Computed values

Calculations on a freestanding HfO2 membrane with (100) faces and 6 cation layers, derived from the polar oIII polymorph (Pca2_1) (polar axis c, 1×2 cell, bare, doped with 1 Ba for Hf and 1 O vacancy per 51 Å² cell, dopants in the outermost cation layer) with PBEsol on r2SCAN+rVV10 geometries (remark: the same calculation in r2SCAN+rVV10 missed its lab check; the doped film is only metastable) yield a segregation energy from the film's middle (negative if favorable) of -2.791 eV per Ba.